Calculated properties

Q: What does binary-encounter-Bethe (BEB) theory on Hartree-Fock orbitals with an ωB97M-V threshold give for gaseous La(NH2)(NMe2)2 (name: amidobis(dimethylamido)lanthanum) (remark: not checked against measurements)?
A: The electron collisional ionisation rate coefficient in a Maxwellian plasma with kT_e = 2 eV is 1.2e-15 m³/s, the electron collisional ionisation rate coefficient in a Maxwellian plasma with kT_e = 3 eV is 7.2e-15 m³/s, the electron collisional ionisation rate coefficient in a Maxwellian plasma with kT_e = 5 eV is 3.8e-14 m³/s and the electron collisional ionisation rate coefficient in a Maxwellian plasma with kT_e = 10 eV is 1.8e-13 m³/s.

Task: estimate the binary-encounter-Bethe (BEB) theory on Hartree-Fock orbitals with an ωB97M-V threshold result for gaseous Ti(NHtBu)(OMe)3 (name: (tert-butylamido)trimethoxotitanium) (remark: not checked against measurements).
Answer: electron collisional ionisation rate coefficient in a Maxwellian plasma with kT_e = 2 eV 5.4e-16 m³/s, electron collisional ionisation rate coefficient in a Maxwellian plasma with kT_e = 3 eV 4.3e-15 m³/s, electron collisional ionisation rate coefficient in a Maxwellian plasma with kT_e = 5 eV 3e-14 m³/s and electron collisional ionisation rate coefficient in a Maxwellian plasma with kT_e = 10 eV 1.7e-13 m³/s

Q: What does binary-encounter-Bethe (BEB) theory on G0W0 levels//ωB97X-D3(BJ) give for gaseous Ge(NMe2) (name: (dimethylamido)germanium) (remark: not checked against measurements)?
A: The electron collisional ionisation rate coefficient in a Maxwellian plasma with kT_e = 2 eV is 1.3e-15 m³/s, the electron collisional ionisation rate coefficient in a Maxwellian plasma with kT_e = 3 eV is 6.1e-15 m³/s, the electron collisional ionisation rate coefficient in a Maxwellian plasma with kT_e = 5 eV is 2.7e-14 m³/s and the electron collisional ionisation rate coefficient in a Maxwellian plasma with kT_e = 10 eV is 1.1e-13 m³/s.

Task: estimate the binary-encounter-Bethe (BEB) theory on G0W0 levels//ωB97X-D3(BJ) result for gaseous SiHBrI2 (name: bromodiiodosilane) (remark: not checked against measurements).
Answer: electron collisional ionisation rate coefficient in a Maxwellian plasma with kT_e = 2 eV 7.8e-16 m³/s, electron collisional ionisation rate coefficient in a Maxwellian plasma with kT_e = 3 eV 6e-15 m³/s, electron collisional ionisation rate coefficient in a Maxwellian plasma with kT_e = 5 eV 3.6e-14 m³/s and electron collisional ionisation rate coefficient in a Maxwellian plasma with kT_e = 10 eV 1.6e-13 m³/s

Task: estimate the binary-encounter-Bethe (BEB) theory on G0W0 levels//ωB97X-D3(BJ) result for gaseous Si(OH)3(OEt) (name: ethoxytrihydroxysilane) (remark: not checked against measurements).
Answer: electron collisional ionisation rate coefficient in a Maxwellian plasma with kT_e = 2 eV 1.7e-16 m³/s, electron collisional ionisation rate coefficient in a Maxwellian plasma with kT_e = 3 eV 1.8e-15 m³/s, electron collisional ionisation rate coefficient in a Maxwellian plasma with kT_e = 5 eV 1.5e-14 m³/s and electron collisional ionisation rate coefficient in a Maxwellian plasma with kT_e = 10 eV 9.2e-14 m³/s

Q: What does binary-encounter-Bethe (BEB) theory on G0W0 levels//ωB97X-D3(BJ) give for gaseous BCl2(NCO) (name: dichloro(isocyanato)borane) (remark: not checked against measurements)?
A: The electron collisional ionisation rate coefficient in a Maxwellian plasma with kT_e = 2 eV is 1.4e-16 m³/s, the electron collisional ionisation rate coefficient in a Maxwellian plasma with kT_e = 3 eV is 1.6e-15 m³/s, the electron collisional ionisation rate coefficient in a Maxwellian plasma with kT_e = 5 eV is 1.3e-14 m³/s and the electron collisional ionisation rate coefficient in a Maxwellian plasma with kT_e = 10 eV is 7.6e-14 m³/s.

Q: What does binary-encounter-Bethe (BEB) theory on G0W0 levels//ωB97X-D3(BJ) give for gaseous W(O)Me (name: methyloxotungsten) (remark: not checked against measurements)?
A: The electron collisional ionisation rate coefficient in a Maxwellian plasma with kT_e = 2 eV is 5.4e-16 m³/s, the electron collisional ionisation rate coefficient in a Maxwellian plasma with kT_e = 3 eV is 3.5e-15 m³/s, the electron collisional ionisation rate coefficient in a Maxwellian plasma with kT_e = 5 eV is 1.9e-14 m³/s and the electron collisional ionisation rate coefficient in a Maxwellian plasma with kT_e = 10 eV is 8.4e-14 m³/s.

Q: What does binary-encounter-Bethe (BEB) theory on G0W0 levels//ωB97X-D3(BJ) give for gaseous n-C3F7I (name: heptafluoro-1-iodopropane) (remark: not checked against measurements)?
A: The electron collisional ionisation rate coefficient in a Maxwellian plasma with kT_e = 2 eV is 2.3e-16 m³/s, the electron collisional ionisation rate coefficient in a Maxwellian plasma with kT_e = 3 eV is 2e-15 m³/s, the electron collisional ionisation rate coefficient in a Maxwellian plasma with kT_e = 5 eV is 1.5e-14 m³/s and the electron collisional ionisation rate coefficient in a Maxwellian plasma with kT_e = 10 eV is 8.8e-14 m³/s.

Q: What does binary-encounter-Bethe (BEB) theory on G0W0 levels//ωB97X-D3(BJ) give for gaseous SiF3I (name: trifluoroiodosilane) (remark: not checked against measurements)?
A: The electron collisional ionisation rate coefficient in a Maxwellian plasma with kT_e = 2 eV is 1.8e-16 m³/s, the electron collisional ionisation rate coefficient in a Maxwellian plasma with kT_e = 3 eV is 1.6e-15 m³/s, the electron collisional ionisation rate coefficient in a Maxwellian plasma with kT_e = 5 eV is 1.1e-14 m³/s and the electron collisional ionisation rate coefficient in a Maxwellian plasma with kT_e = 10 eV is 6.4e-14 m³/s.

Task: estimate the binary-encounter-Bethe (BEB) theory on G0W0 levels//ωB97X-D3(BJ) result for gaseous Zr(vinyl)Cl3 (name: trichloro(vinyl)zirconium) (remark: not checked against measurements).
Answer: electron collisional ionisation rate coefficient in a Maxwellian plasma with kT_e = 2 eV 3.8e-16 m³/s, electron collisional ionisation rate coefficient in a Maxwellian plasma with kT_e = 3 eV 3.7e-15 m³/s, electron collisional ionisation rate coefficient in a Maxwellian plasma with kT_e = 5 eV 2.6e-14 m³/s and electron collisional ionisation rate coefficient in a Maxwellian plasma with kT_e = 10 eV 1.4e-13 m³/s

Q: What does binary-encounter-Bethe (BEB) theory on G0W0 levels//ωB97X-D3(BJ) give for gaseous Cr(CO)6 (name: hexacarbonylchromium) (remark: not checked against measurements)?
A: The electron collisional ionisation rate coefficient in a Maxwellian plasma with kT_e = 2 eV is 5.5e-16 m³/s, the electron collisional ionisation rate coefficient in a Maxwellian plasma with kT_e = 3 eV is 3.6e-15 m³/s, the electron collisional ionisation rate coefficient in a Maxwellian plasma with kT_e = 5 eV is 2.2e-14 m³/s and the electron collisional ionisation rate coefficient in a Maxwellian plasma with kT_e = 10 eV is 1.2e-13 m³/s.

Task: estimate the binary-encounter-Bethe (BEB) theory on G0W0 levels//ωB97X-D3(BJ) result for gaseous RuCl4 (name: ruthenium tetrachloride) (remark: not checked against measurements; a ground state's spin is unsure).
Answer: electron collisional ionisation rate coefficient in a Maxwellian plasma with kT_e = 2 eV 3.9e-16 m³/s, electron collisional ionisation rate coefficient in a Maxwellian plasma with kT_e = 3 eV 3.5e-15 m³/s, electron collisional ionisation rate coefficient in a Maxwellian plasma with kT_e = 5 eV 2.5e-14 m³/s and electron collisional ionisation rate coefficient in a Maxwellian plasma with kT_e = 10 eV 1.3e-13 m³/s